DFT results

| Crystal | Space group | Case | Method | Remark | Result |
|---|---|---|---|---|---|
| Co2AuCu3Sn6 | #149 | Ni(Co) (next to 2 Cu and 6 Sn), 1 of 6 replaced | DFT (LDA) | - | density of states within about 0.4 eV of the Fermi level 0.504 states/eV per atom |
| Ca3Pd2Au(1 1 0) surface | #123 | 7.4 Å thin film | HSE12 | doubtful: it includes the strain energy of another functional's geometry | surface energy 0.68 J/m2 |